1. Cu7Ti10S20 (Cm, no. 8): DFT-r2SCAN Fermi-level density of states 0.44 per eV per atom
2. Hf4AgAu (P4/mmm, no. 123): DFT-r2SCAN Fermi-level density of states 0.32 per eV per atom